{"formula": "C6Cl6", "sg": "P21/c", "xc": "HSE06", "calculated E_g^dir [eV]": 4.45}
{"formula": "AuGdO3", "sg": "Pbcm", "xc": "r2SCAN", "calculated E_g^dir [eV]": 2.40}
{"formula": "MgIn10Se10S6", "sg": "R3m", "xc": "r²SCAN+rVV10", "calculated E_g^dir [eV]": 0.58}
{"formula": "As4Cs3Ga7Ge6", "sg": "F-43m", "xc": "HSE06", "calculated E_g^dir [eV]": 0.16}